Calculated properties

Crystal  Symmetry  Functional  Remark  Bulk-to-shear modulus ratio  Longitudinal elastic wave velocity (v<sub>l</sub>) [km s⁻¹]  Transverse elastic wave velocity v<sub>t</sub> [km s⁻¹]  Average sound velocity [km s⁻¹]  Debye temp. [K]  Minimum lattice thermal conductivity κ<sub>min</sub> [W/m·K]
YFeNiGe2  I-4m2  DFT (r2SCAN)  metallic, and in good metals electrons carry most of the heat  2.12  5.18  2.79  3.11  366  0.93
Zn<sub>3</sub>SrBa  Cmcm  r²SCAN+rVV10  metallic, and in good metals electrons carry most of the heat  2.03  2.70  1.47  1.64  159  0.33
HfZnBa<sub>2</sub>S<sub>5</sub>  Cmc2<sub>1</sub>  r²SCAN+rVV10  -  1.87  4.17  2.33  2.60  266  0.58
Ga<sub>3</sub>AuSr<sub>3</sub>Ge<sub>2</sub>  P-62m  DFT (r2SCAN)  metallic, and in good metals electrons carry most of the heat  1.65  3.89  2.25  2.50  260  0.57
AlPt<sub>4</sub>Mn<sub>3</sub>  I4/mmm  DFT (r2SCAN)  metallic, and in good metals electrons carry most of the heat  2.11  4.69  2.53  2.82  343  0.90
Bi<sub>3</sub>Ba<sub>4</sub>KO  I4/mcm  r²SCAN+rVV10  -  1.50  2.90  1.72  1.91  170  0.32
lanthanum chromium borate  R32  r²SCAN+U  -  2.62  7.97  4.01  4.50  621  1.9
SnY<sub>2</sub>Se<sub>4</sub>  Fd-3m  r²SCAN+rVV10  -  9.17  3.50  1.08  1.23  117  0.32
In<sub>2</sub>ZnMg<sub>6</sub>  P-62m  DFT (r2SCAN)  metallic, and in good metals electrons carry most of the heat  2.70  4.32  2.15  2.41  259  0.62
La2Y3In  Cmmm  DFT (r2SCAN)  metallic, and in good metals electrons carry most of the heat  1.69  3.42  1.97  2.18  203  0.40
GaRh<sub>2</sub>SrSi  P4/nmm  DFT (r2SCAN)  metallic, and in good metals electrons carry most of the heat  2.51  5.13  2.62  2.93  333  0.84
AuPd<sub>3</sub>Mn  C2/c  DFT (r2SCAN)  metallic, and in good metals electrons carry most of the heat  3.11  4.31  2.05  2.30  276  0.76
Pb9TiO11  P4  r²SCAN+rVV10  -  1.73  2.57  1.47  1.63  185  0.44
tellurium disulfide  R-3m  r²SCAN+rVV10  -  1.85  3.60  2.02  2.25  229  0.50
In<sub>4</sub>Sb<sub>3</sub>P  Pmm2  r²SCAN+rVV10  -  2.06  3.88  2.10  2.35  220  0.44
AlRuCrTi  F-43m  DFT (r2SCAN)  -  1.58  7.01  4.11  4.55  560  1.4
Cu<sub>2</sub>SrSeS  Cmcm  DFT (r2SCAN)  -  2.23  4.46  2.36  2.64  293  0.71
YMnCo3B  P6/mmm  DFT (r2SCAN)  metallic, and in good metals electrons carry most of the heat  2.98  5.21  2.51  2.82  358  1.0
Cr<sub>4</sub>NbTi  F-43m  DFT (r2SCAN)  metallic, and in good metals electrons carry most of the heat  2.79  6.86  3.38  3.79  474  1.3
Ba<sub>2</sub>MnAs<sub>2</sub>O<sub>8</sub>  P2<sub>1</sub>/c  r²SCAN+U  -  2.50  4.42  2.26  2.53  298  0.78
La<sub>4</sub>N<sub>2</sub>Te<sub>2</sub>Se  C2/m  r²SCAN+rVV10  -  1.91  3.79  2.11  2.35  232  0.49
RhPrSi<sub>2</sub>  Cmcm  DFT (r2SCAN)  metallic, and in good metals electrons carry most of the heat  2.41  5.42  2.80  3.14  351  0.87
AgBS<sub>2</sub>  I-42d  DFT (r2SCAN)  -  3.72  5.34  2.38  2.68  316  0.88
NiGaSi  P4/nmm  DFT (r2SCAN)  metallic, and in good metals electrons carry most of the heat  2.80  5.88  2.90  3.25  404  1.1
Cu<sub>3</sub>Sr<sub>2</sub>  P-3m1  r²SCAN+rVV10  metallic, and in good metals electrons carry most of the heat  2.19  3.55  1.89  2.11  211  0.46
AuGeS  Pmn2<sub>1</sub>  DFT (r2SCAN)  metallic, and in good metals electrons carry most of the heat  4.08  3.75  1.61  1.82  199  0.52
KPN2  I-42d, No. 122  DFT (r2SCAN)  -  2.27  8.53  4.49  5.02  646  1.8
Co<sub>4</sub>Mn<sub>3</sub>V  I4/mmm  DFT (r2SCAN)  metallic, and in good metals electrons carry most of the heat  1.54  6.48  3.82  4.24  553  1.5
FeCoPd4  C2/m  DFT (r2SCAN)  metallic, and in good metals electrons carry most of the heat  2.95  4.95  2.39  2.69  332  0.93
NdZnSbO  P4/nmm  DFT (r2SCAN)  -  2.40  3.95  2.05  2.29  248  0.59
Sc4CuAg2Al  R-3m  DFT (r2SCAN)  metallic, and in good metals electrons carry most of the heat  2.43  5.10  2.63  2.94  328  0.81
TiAg<sub>3</sub>Y<sub>3</sub>S<sub>8</sub>  R-3m  DFT (r2SCAN)  -  4.19  4.30  1.83  2.07  219  0.56